First-principles data

bare Ru(0001), surface Ru atom (bonded to 9 Ru, and to Cl of the adsorbate; level with the adsorbate-free surface's top heavy atom; one of 3 alike) beside the adsorbed product of the step HfCl4 → HfCl3* + Cl*, coverage 0.99 per nm² | r2SCAN+rVV10 (remark: the product may have lower forms) | shortest Ru-Ru bond distance: 2.59 Å | max. Ru-Ru bond distance: 2.73 Å | Ru–Cl(ads) bond length: 2.47 Å